First-principles data

Formula	Symmetry	Case	Functional	Result
CaO4Br2	Ccce	with the lattice vectors of SrO4Br2	DD-RSH-CAM	calculated VBM–CBM gap 5.68 eV
LaTi2PdRh	I4mm	-	r²SCAN	enthalpy of formation -0.59 eV atom⁻¹